First-principles data

Compound	Space group	Case	Method	Remark	Aluminum-27 A-tensor principal value closest to zero [MHz]	Principal ²⁷Al hyperfine coupling of second-largest magnitude [MHz]	Largest-magnitude principal value of the ²⁷Al hyperfine tensor [MHz]
α-Al2O3	R-3c	Li on Al's site, charge -1, spin 1/2, about C1 symmetry, nucleus: Al with 6 O at 1.86 to 1.95 Å, 1.92 Å from the atom with the most spin	HSE06	the isotropic part lacks core polarization	-14.9	-17.9	-18.1
AlN	-	Hf_Al-N_i complex, charge +1, spin 1/2, about C1 symmetry, nucleus: Al with 4 N at 1.86 to 1.93 Å, 2.35 Å from the atom with the most spin	HSE06	the isotropic part lacks core polarization	16.9	17.4	30.7